First-principles data

At the SCAN0 level, half-Heusler ZrCoAs (-1.2% biaxial strain in the (001) plane) shows a volume of 15.5 Å³/atom. At the r2SCAN level, B5Bi2As2Sb (space group R3m) (-1% biaxial strain in the (0001) plane) shows a volume of 17.0 Å³/atom. At the PBEsol+DMFT level, FePdNi$_{2}$B$_{2}$ (iron palladium nickel boride) (space group Fmm2, No. 42) (remark: not the ground state) shows a largest screened d-shell local moment in the paramagnetic phase of 1.432 μB, a largest equal-time local magnetic moment of any d shell of 2.173 μB and a quasiparticle mass enhancement of 2.523. According to r2SCAN, RbCdLaF$_{6}$ (rubidium cadmium lanthanum fluoride) (space group P312, No. 149) has a m$_{e}$* of 0.65 m_e. According to AK13, Sn$_{4}$Si$_{3}$Ge$_{3}$ (space group Cm, No. 8) has a hole effective mass (harmonic mean over directions) of 0.092 m_e. At the N12 level, CaZrSiGeO$_{7}$ (space group P1, No. 1) (remark: doubtful) shows a m$_{e}$* of 3.20 m_e. At the LDA level, Al$_{3}$As$_{2}$Sb (space group P3m1, No. 156) shows a calculated minimum direct band gap of 0.327 eV. According to LDA, the W-Mo-Al compound WMoAl$_{2}$ (space group Pmmm, No. 47) has a lowest optical phonon frequency at Γ (imaginary shown as negative) of -113.3 cm-1. At the r²SCAN+rVV10 level, PdCuZnAl (space group F-43m) shows a volume of 13.3 Å³/atom. At the LDA level, the Cs-Rb-Mg-Bi compound CsRbMg$_{2}$Bi$_{2}$ (space group P4mm, No. 99) (remark: without LO-TO splitting) shows a highest optical phonon frequency at Γ of 253 cm-1. According to LDA, CuHf$_{2}$Sb$_{3}$ (copper hafnium antimonide) (space group P$\bar{4}$m2, No. 115) has an enthalpy of formation of -0.41 eV per atom. At the HSE06 level, ScPt2Ga (space group P63/mmc) shows a D(E) averaged from about 0.2 eV below to about 0.2 eV above E$_{F}$ of 0.520 states/eV per atom, a modulus of rigidity (Hill average) of 40.35 GPa, a Hill Young's modulus E$_{H}$ of 111.8 GPa, an elastic tensor component C$_{11}$ of 222.6 GPa, an elastic tensor component C$_{12}$ of 160.8 GPa and an elastic tensor component C$_{13}$ of 116.7 GPa. According to HISS, Na$_{2}$GaF$_{5}$ (sodium gallium fluoride) (space group P4/mmm, No. 123) has a volume of 14.7 Å³/atom. At the HSE06 level, Cr3Si-type Ti$_{3}$Pt shows a D(E) averaged from about 0.2 eV below to about 0.2 eV above E$_{F}$ of 0.847 states/eV per atom. According to PBEsol, MoAlB$_{4}$ (molybdenum aluminum boride) (space group Immm, No. 71) has an enthalpy of formation of -0.25 eV per atom. At the LDA level, Rb$_{2}$HfBr$_{4}$I$_{2}$ (space group C2/m, No. 12) shows a calculated E$_{g}$ of 2.64 eV. According to r2SCAN, YRu$_{2}$Ge$_{2}$ (yttrium ruthenium germanide) (space group I4/mmm, No. 139) has an enthalpy of formation of -0.71 eV per atom. At the WC level, cubic BSb shows a volume of 17.8 Å³/atom. According to LDA, epsilon1-Cu3Ge (space group Pmmn) (-0.75% biaxial strain in the (001) plane) has a calculated E$_{g}$ of 0.00 eV. According to r2SCAN, GaSbTa$_{2}$O$_{8}$ (space group P2, No. 3) (remark: doubtful) has a m$_{e}$* of 1.71 m_e. According to r2SCAN, the Ca-Cu-Ni-In compound Ca$_{2}$CuNiIn$_{4}$ (space group Amm2, No. 38) (remark: without LO-TO splitting) has a highest optical phonon frequency at Γ of 190 cm-1. According to PBEsol, the Ni-Cu compound NiCu$_{7}$ (space group Fm$\bar{3}$m, No. 225) (on the lattice of PdCu7) has a D(E) averaged from about 0.2 eV below to about 0.2 eV above E$_{F}$ of 0.345 states/eV per atom and a highest spin magnetic moment among all atomic sites of 0.000 μB. At the mBEEF level, the Ti-Rh compound Ti$_{2}$Rh (space group I4/mmm, No. 139) (-3% uniaxial strain along [001]) shows a D(E) averaged from about 0.2 eV below to about 0.2 eV above E$_{F}$ of 0.442 states/eV per atom, a mean carrier speed at the Fermi energy of 4.121 10⁵ m/s, a strain energy of 10.16 meV atom⁻¹ and a stress along the uniaxial loading direction (positive for tension) of -6.300 GPa. According to HSE06, YO$_{2}$ (yttrium oxide) (space group Immm, No. 71) has a calculated E$_{g}$ of 5.17 eV. According to SevenNet-0 (machine-learned potential), Li2PbSe3 (space group Imm2) (remark: doubtful: it relaxed to a cell whose proportions differ from the given one's by over 8%) has a compression modulus of 29 GPa. According to HSE06, BaSbAsO6 (space group P312) (at 16 GPa) has a lowest optical phonon frequency at Γ (imaginary shown as negative) of 119.0 cm-1. According to HSE06, the Ca-Zn-Ru compound Ca$_{2}$ZnRu$_{2}$ (space group C2/m, No. 12) has a volume of 20.8 Å³/atom. At the r2SCAN level, AsGa$_{3}$N$_{4}$ (space group R3m, No. 160) (on the lattice of InGa3N4) (remark: without LO-TO splitting) shows a highest optical phonon frequency at Γ of 660 cm-1. According to HSE06, ZrCuSi$_{2}$ (zirconium copper silicide) (space group P4/nmm, No. 129) has an enthalpy of formation of -0.56 eV per atom. According to LAK, Ca2SSe (space group P4/mmm) has a calculated minimum direct band gap of 2.937 eV. At the MACE-MPA-0 (machine-learned potential) level, Rb3Cr3SeS5 (space group Cm) shows a modulus of rigidity (Hill average) of 29.12 GPa, a Hill Young's modulus E$_{H}$ of 73.83 GPa, a highest zone-center phonon frequency of the computed cell of 300.5 cm-1, an enthalpy of mixing ΔH$_{mix}$ from the R3m end members RbCrSe$_{2}$ and RbCrS$_{2}$ of 3.125 meV atom⁻¹, a polycrystalline Poisson's ratio ν (Hill average) of 0.268 and an isotropic aggregate V$_{P}$ of 4.786 km s⁻¹. At the rev-vdW-DF2 level, Br2ILi (space group P63/mmc) shows a hole effective mass (harmonic mean over directions) of 1.075 m_e, an elastic tensor component C$_{11}$ of 24.66 GPa, an elastic tensor component C$_{12}$ of 8.78 GPa, an elastic tensor component C$_{13}$ of 11.09 GPa and an elastic tensor component C$_{33}$ of 93.73 GPa.